compound; symmetry; case; theory; remark; result
Y2ScInN4; R3m, #160; carbon on the nitrogen site (C_N) (next to 3 In and 3 Y), 6.25% C-doped; DFT-PBEsol; doubtful; "net spin moment of the cell 0.151 μB; largest spin moment on one atom 0.032 μB"
ZrTi3O8; Pm, #6; niobium on the titanium site (Nb_Ti) (site 3 of 3), 1 of 6 replaced; optB88-vdW; doubtful: the moment doesn't fit the electron count, so bands are partly filled on this k-mesh; "net spin moment of the cell 0.551 μB; largest spin moment on one atom 0.153 μB"
K2Se (dipotassium selenide); I4/mmm, #139; neutral selenium antisite on the potassium site (Se_K), 24-atom supercell at +1.5% (001) epitaxial strain; mBJ; -; "net spin moment of the cell 1 μB; largest spin moment on one atom 0.334 μB"
LiOH (anhydrous lithium hydroxide); -; neutral lithium vacancy defect (Vac_Li) in a sheet, periodic cell with 24 atoms; DFT (LDA); -; "net spin moment of the cell 1 μB; largest spin moment on one atom 0.178 μB"
W2SSe3; P3m1, #156; neutral tungsten vacancy defect (Vac_W) (next to 6 Se), periodic cell with 24 atoms; DFT (LDA); -; "net spin moment of the cell 0.094 μB; largest spin moment on one atom 0.007 μB"
PbF2 (plumbous fluoride); R-3m, #166; bismuth on the lead site (Bi_Pb), biaxial ε_∥ = -3% on (111), 25% Bi; DFT-PBEsol; -; "net spin moment of the cell 0.968 μB; largest spin moment on one atom 0.279 μB"
GaAlNP; P3m1, #156; neutral phosphorus vacancy defect (Vac_P) (next to 1 Al and 3 Ga), biaxially strained by -1% in the (0001) plane (ordered-cell indices), supercell of 32 atoms; DFT-PBE; doubtful; "net spin moment of the cell 0.306 μB; largest spin moment on one atom 0.052 μB"
GeSi2N4; R3m, #160; carbon on the nitrogen site (C_N) (site 3 of 4), 1 of 16 replaced; DFT-r2SCAN; -; "net spin moment of the cell 0.999 μB; largest spin moment on one atom 0.340 μB"
BaNCSCl; P2_1/m, #11; arsenic on the carbon site (As_C), 25% As-doped; DFT-PBE; -; "net spin moment of the cell 1 μB; largest spin moment on one atom 0.205 μB"
Na3BiO4; Cmmm, #65; nitrogen on the oxygen site (N_O) (6-fold site), ε_biaxial = -0.8%, strain plane (001) in the ordered-cell basis, N doping level 6.25%; DFT-PBEsol; -; "net spin moment of the cell 1 μB; largest spin moment on one atom 0.666 μB"
LiCuAl10O16; P2/m; neutral Al vacancy (site 2 of 5), 28-atom cell; DFT-PBEsol; -; "net spin moment of the cell 3 μB; largest spin moment on one atom 0.916 μB"
Y3ScIn2N6; Pmmm, #47; neutral indium vacancy defect (Vac_In), periodic cell with 24 atoms; DFT-r2SCAN; doubtful: the moment doesn't fit the electron count, so bands are partly filled on this k-mesh; "net spin moment of the cell 2.844 μB; largest spin moment on one atom 0.479 μB"
HfGeO4; C2/c; V substituting for Hf, 1 in 4; LDA+U; doubtful; net spin moment of the cell 1 μB
BaSrTi2O6 (BST 50/50); R3m, #160; iron on the titanium site (Fe_Ti) (site 2 of 2), 1 of 8 replaced; PBE+U; -; "net spin moment of the cell 4 μB; largest spin moment on one atom 3.418 μB"
Hf3Ti3N4O6; Amm2, #38; chlorine on the oxygen site (Cl_O) (next to 4 Ti), 16.7% Cl-doped; DFT (LDA); -; "net spin moment of the cell 1 μB; largest spin moment on one atom 0.455 μB"
Ge3Si3N8; R3, #146; neutral nitrogen vacancy defect (Vac_N) (next to 3 Si), periodic cell with 28 atoms; DFT-PBE; -; "net spin moment of the cell 1 μB; largest spin moment on one atom 0.096 μB"